GGA-PBEsol run on chalcopyrite copper thiogallate, -0.75% biaxial strain in the (001) plane finished: minimum optical phonon frequency ω_min at the Γ point (imaginary modes negative) = 84.07 1/cm
optB88-vdW run on Y2ScPt6Pd3 (space group C2/m) finished: electronic DOS in a window of about ±0.4 eV centered on the Fermi energy = 0.702 states/eV per atom
GGA-PBEsol run on Ta2WTi (space group Fm-3m) finished: electron-phonon coupling constant λ = 0.956, mean free path of electrons at 300 K = 2.600 nm
WC run on Zr3InN (space group Pmmm) finished: volume per atom = 18 Å³/atom
HSE06 hybrid DFT run on Ta2PtPd (space group Cmmm), +1% biaxial strain in the (001) plane finished: calculated bandgap = 0.0 eV
SCAN+rVV10 run on Li5In4 (space group P-3m1) finished: calculated bandgap = 0.0 eV
HSE06 hybrid DFT run on NbRu3 (space group R-3m) finished: calculated bandgap = 0.0 eV; vs lab value: NbRu3 (phase not stated): band gap = 0 eV (a metal, no gap)
DFT-LDA run on GaAuO3 (space group Cmmm) finished: volume per atom = 11 Å³/atom
r2SCAN meta-GGA run on Nb4ZnGaC2 (space group P-6m2) finished: electronic DOS in a window of about ±0.2 eV centered on the Fermi energy = 0.392 states/eV per atom
HSE06 hybrid DFT run on Mg2ZnS3 (space group Cc), on the lattice of Mg2ZnSe3 finished: average nearest-neighbor distance = 2.504 Å, average of the 4 shortest interatomic distances from the S site = 2.543 Å
r2SCAN meta-GGA run on CdCuOS (space group P4/nmm), -1.5% biaxial strain in the (100) plane finished: calculated bandgap = 0.0 eV
GGA-PBEsol run on CaYPt2 (space group P4/mmm) finished: c13 = 64.62 GPa, c33 = 129.5 GPa, c44 = 39.36 GPa, polarization-averaged intraband plasma energy = 6.057 eV, unscreened plasma energy in the basal plane = 6.017 eV, Drude plasma frequency for light polarized along c = 6.136 eV
HISS run on lanthanum orthotantalate (space group P4/nbm) finished: calculated lowest direct bandgap = 6.862 eV
r2SCAN meta-GGA run on Be2CuAlTe4 (space group I-42m), at 4.5 GPa (remark: without LO-TO splitting) finished: ω_max(Γ) = 504 1/cm
GAM run on Al2NP (space group P3m1), +1.6% biaxial strain in the (11-20) plane finished: strain-induced change in total energy = 5.561 meV per atom, average in-plane stress (σxx + σyy)/2 (tensile > 0) = 3.688 GPa
GGA-PBEsol run on TiAlSi (space group Cmcm) finished: formation energy = -0.6 eV per atom